Calculated properties

| Compound | System | Method | Effective coordination number of Ba | Average bond length of Ba [Å] | Effective coordination number of Hf | Average bond length of Hf [Å] | Effective coordination number of O | Average bond length of O [Å] |
|---|---|---|---|---|---|---|---|---|
| orthorhombic antipolar HfO<sub>2</sub> (space group No. 61, Pbca) containing barium on 3.12% of its cation sites and charge-balancing oxygen vacancies on 1.56% of its O sites | lattice-matched to the polar phase's (001) plane under -3% biaxial strain, own minimum-energy orientation, cation disorder from a single Hf<sub>31</sub>BaO<sub>63</sub> SQS | r²SCAN+rVV10 | 7.2 | 2.610 | 6.7 | 2.123 | 3.3 | 2.122 |